compound	symmetry	system	method	remark	result
amorphous oxide with a metal composition of In:Ga:Zn = 1:2:1	-	Ga atom (bonded to 4 O at 1.81 to 1.87 Å) (the lower in coupling of 2 such), non-defective cell, melt-quench realization 6	r2SCAN with semicore states	such values missed their lab check; a learned potential made the glass	nuclear quadrupole coupling constant C_Q of ⁷¹Ga 11.4 MHz
In2O3 with an amorphous structure	-	O atom (of a hydroxyl; neighbours In at 2.19 Å (which has 6 O), In at 2.27 Å (6 O), In at 2.29 Å (5 O); H at 0.973 Å; 0.97 Å from the defect) at interstitial H (charge -1; as a hydroxyl; nearest metals In at 2.6 Å, In at 2.7 Å, In at 2.7 Å, In at 2.9 Å and In at 3.5 Å)	HSE06 on r2SCAN geometries	such values missed their lab check; a learned potential made the glass; it may ionize in a larger cell; metals trap two of the electrons, and in HSE06 such forms are almost never as stable as charge +1; includes a lasting rearrangement of the glass	C_Q(¹⁷O) -5.63 MHz; EFG asymmetry parameter η 0.19
4H-silicon carbide	P63mc	vanadium replacing Si complexed with S replacing C, 4H polytype, charge +2, spin 1/2, on the quasi-cubic site of C and the quasi-cubic site of Si, about Cs symmetry, nucleus: C with 4 Si at 1.86 to 1.89 Å, 4.01 Å from the atom with the most spin, mean of 2 alike	r2SCAN on HSE06 geometries	-	Voronoi spin population of the atom 0.010 electrons
quartz-type germanium dioxide	-	Hf replacing Ge, total spin moment of 1 μB in the +1 charge state and 0 μB in the 0 charge state	HSE	such energies were too low in their lab check	vertical emission energy for radiative electron capture at charge state +1 4.03 eV; vertical excitation energy from the VBM to the defect level, initial charge state +1 1.56 eV
ruthenium aluminide	Pm-3m	Ta randomly substituted for Al, 6.1 defects per 100 lattice sites, i.e. 12% of the Al sublattice	r2SCAN on PBEsol geometries	-	density of states at the Fermi level 0.69 states/(eV atom)
zinc blende gallium phosphide	F-43m	Pd replacing Ga, total spin moment of 3 μB in the 0 charge state and 2 μB in the -1 charge state	HISS	the spin is unsure; such values missed their lab check	emission FWHM at 0 K for electron capture in charge state 0 0.13 eV; emission linewidth at 0 K for hole capture by the -1 charge state 0.15 eV
amorphous In-Ga oxide (In:Ga = 1:2)	-	O atom (bonded to 2 In and 1 Ga; 3.05 Å from the defect) at interstitial H (charge -1; as a hydroxyl; nearest metals Ga at 2.5 Å, Ga at 2.6 Å, In at 2.9 Å, In at 3.1 Å and Ga at 3.3 Å)	HSE06 on r2SCAN geometries	such values missed their lab check; a learned potential made the glass; it may ionize in a larger cell; metals trap two of the electrons, and in HSE06 such forms are almost never as stable as charge +1	C_Q(¹⁷O) -4.58 MHz
HfO2 in the polar orthorhombic Pca2_1 structure with N substituted on 3.12% and H on 3.12% of the anion sites	-	unstrained Hf32O60N2H2 supercell	r2SCAN+rVV10	-	Hf effective coordination number 6.8; average bond length of Hf 2.132 Å; O effective coordination number 3.4; average bond length of O 2.131 Å; N effective coordination number 3.9; average bond length of N 2.097 Å
amorphous oxide with a metal composition of In:Ga:Zn = 10:1:1	-	O atom (bonded to 3 In and 1 Ga; 2.41 Å from the defect) at an O vacancy holding one H (charge +1; as H on metal; the missing O was bonded to 2 In and 1 Ga; nearest metals In at 1.8 Å, In at 2.2 Å, Ga at 2.8 Å, In at 3.2 Å and In at 3.6 Å)	HSE06 on r2SCAN geometries	such values missed their lab check; a learned potential made the glass	C_Q(¹⁷O) -3.48 MHz
gaseous Fe(cod)⁺	-	cation of: (1,5-cyclooctadiene)iron	ωB97M-V//ωB97X-D3(BJ)	-	spin multiplicity of the lowest electronic state 4
hydroxylated monoclinic HfO2(-111), with 2.3 terminal OH and 2.3 bridging OH per nm²	-	O atom (in H3OSi; bonded to H and Si, and to Hf of the surface) of the adsorbed product of the step O-SiH2(NEt2)* + H2O → O-SiH2(OH)* + HNEt2 (earlier: SiH2(NEt2)2 binds at O-H and loses NEt2 as HNEt2), coverage 0.76 per nm²	r2SCAN on r2SCAN+rVV10 geometries	the product may have lower forms	initial-state Bader charge of O (no core hole) -1.42 e; final-state partial charge on O from Bader analysis, including the charge of the core hole -0.88 e; gain in QTAIM electron population of the adsorbate due to the core hole (exaggerates the charge transfer) 0.22
amorphous oxide with a metal composition of In:Ga:Zn = 1:1:4	-	In atom (bonded to 6 O at 2.13 to 2.34 Å), non-defective cell, melt-quench realization 5	LAK on r2SCAN geometries	such values missed their lab check, which had only other elements; a learned potential made the glass	C_Q(¹¹⁵In) -106 MHz